Computed values

Compound	Space group	Case	Functional	Remark	net magnetic moment μ [μ_B/atom]	expt.
molysite (iron trichloride)	No. 148	2D slab, 3 layers	rev-vdW-DF2	not the ground state	1.25	-
VRuNb₂O₈	No. 71	-	optB88-vdW	doubtful	0.05	-
TaV₂MoO₆	No. 146	-	r2SCAN+rVV10	-	0.30	-
NbFeZn2	P4/mmm	-	BLYP	-	0.59	-
VFe	No. 221	-	GGA-PBE	-	0.39	saturation moment per atom 0.49 μB (CuZn type, 0 K, ordered state)
CuNi3I8	C2/m	sheet, 1 layer	PBE+D3(BJ)	-	0.49	-
Fe₅CoNi₂	No. 35	-	vdW-DF-cx	-	1.83	-
FeCoNi(100)	No. 107	3.7 Å film	GGA-PBEsol	-	1.75	-
L10 NiFe	P4/mmm	-	GGA-PBEsol	-	1.64	Fe0.5Ni0.5 (alloy, Fm-3m): saturation moment per atom 1.56 μB (single crystal, 300 K, disordered, volume magnetization)
B2 CoFe(110)	-	8.0 Å film	GGA-PBE	-	2.28	-
PdNi₅(100)	No. 12	3.8 Å film	r²SCAN	-	0.77	-
Cr3Se4	C2/m	(001) surface, 11.2 Å film	GGA-PBEsol	-	1.39	-
MnCoNi2	F-43m	-	GGA-PBEsol	-	1.50	-
ScMnNi₂P₂(010)	No. 26	20.6 Å film	GGA-PBE	-	0.53	-
CoPd₂Ni₂(110)	No. 107	7.4 Å film	GGA-PBEsol	-	0.82	-
HfMnGe(101̄0)	No. 189	5.7 Å film	GGA-PBEsol	-	0.73	-
CaMnSi(100)	No. 129	9.8 Å film	GGA-PBE	-	0.77	-
CoC2N2S2	C2/m	sheet, 3 layers	r2SCANh	-	0.43	-
TiV₃O₈	No. 10	-	PW91	-	0.25	-
B2 iron rhodium	-	-	GGA-PBE	-	2.09	saturation moment per atom 1.85 μB (CsCl-type, polycrystal, 52.0 at.% Rh; high-temperature ferromagnetic phase, extrapolated to 0 K, magnetization)
VNbO₄	No. 44	-	r2SCAN+rVV10	-	0.33	-
Ti₃CrN₄	No. 123	-	r²SCAN	-	0.33	-
Mg₂Mn₃O₈	No. 12	-	revPBE	-	0.69	-
RuCoSi2	P21	(001) surface, 9.1 Å film	GGA-PBE	-	0.00	-